Calculated properties

* La2Rh4Zn3 (Cmce): r2SCAN unscreened Drude plasma frequency ħω_p 2.34 eV, smallest principal Drude plasma energy ħω_p 2.11 eV, lowest plasmon excitation energy 12.28 eV, opaque-surface solar absorptance α<sub>sol</sub> 42 %, visible light transmittance of a 10 nm film 20 %, spectral extent of optical hyperbolicity 0.00 eV
* orthorhombic Ni<sub>3</sub>Zn<sub>2</sub>Si (Cmmm, No. 65): r2SCAN d<sub>NN</sub>(Ni–Si) 2.36 angstrom, d<sub>NN</sub>(Ni–Zn) 2.42 angstrom
* tetragonal CaLaPd<sub>5</sub>Ge<sub>2</sub> (P4/mmm, No. 123): r2SCAN L* value 79, CIELAB a* (+ red, − green) -1, CIELAB b* -2, C*<sub>ab</sub> 2
* Y(SeO3)Br (Pnma): r2SCAN volume 19.4 Å^3/atom
* V5Cr (Cmmm): r2SCAN ⟨V<sub>Bader</sub>⟩(V) 12.6 Å^3, ⟨V<sub>Bader</sub>⟩(Cr) 14.8 Å^3
* Mg3HfZr2N6 (C2/m): r2SCAN stiffness coefficient c<sub>11</sub> 305 GPa, stiffness coefficient c<sub>12</sub> 117 GPa, stiffness coefficient c<sub>13</sub> 133 GPa, stiffness coefficient c<sub>22</sub> 456 GPa, stiffness coefficient c<sub>23</sub> 50.4 GPa, stiffness coefficient c<sub>33</sub> 385 GPa
* hexagonal La<sub>3</sub>Mg<sub>3</sub>PtAu<sub>2</sub> (P-62m, No. 189): r2SCAN real dielectric function ε<sub>1</sub>(633 nm) -8.5, imaginary permittivity ε″ at 633 nm 15
* triclinic (N<sub>2</sub>H<sub>6</sub>)(BF<sub>4</sub>)<sub>2</sub> (P-1, No. 2): HSE06 computed electronic band gap 10.43 eV
* monoclinic NaCuP<sub>2</sub>O<sub>7</sub> (Cc, No. 9): HSE06 computed electronic band gap 2.19 eV
* LiTlTcBr6 (P-31c): r2SCAN+rVV10 average electron effective mass 5.30 mₑ
* rhombohedral Cs<sub>2</sub>MgMnBr<sub>6</sub> (R-3m, No. 166): r2SCAN+U+rVV10 principal component of the electric field gradient at the magnesium site -0.037 ×10²¹ V/m², EFG asymmetry (Mg) 0.07, abs(C<sub>Q</sub>) for Mg 0.176 MHz, highest ν<sub>NQR</sub>(Mg) 0.053 MHz
* Sc5NiRh4 (P4/mmm): r2SCAN principal component of the electric field gradient at the nickel site 1.11 ×10²¹ V/m², EFG asymmetry (Ni) 0.00, abs(C<sub>Q</sub>) for Ni 4.35 MHz, highest ν<sub>NQR</sub>(Ni) 2.17 MHz
* hexagonal La<sub>2</sub>Tc<sub>2</sub>Cl (P6<sub>3</sub>/mmc, No. 194): r2SCAN+rVV10 formation energy from the elements -0.86 eV/atom
* tetragonal Zr<sub>6</sub>PdAl (I4/mmm, No. 139): r2SCAN Fermi-level density of states 0.88 per eV per atom
* rhombohedral Ni<sub>2</sub>PdTiO<sub>6</sub> (R3, No. 146): r2SCAN+U density of states effective mass for electrons 7.9 mₑ, conduction band effective density of states N<sub>c</sub> at 300 K 5.6e+20 cm⁻³, energy separation to the next conduction band of the same spin 0.00 eV, opposite-spin CB edge relative to the overall CB minimum 0.00 eV, effective hole mass 5.5 mₑ, hole density-of-states effective mass 9.7 mₑ
* MgZn2As2 (P-3m1): r2SCAN shear modulus 36.0 GPa, E 92.1 GPa, Poisson ratio (ν) 0.28, volumetric mass density 5.33 g/cm³, modulus of hydrostatic compression 69.7 GPa, elastic anisotropy index Aᵁ 0.79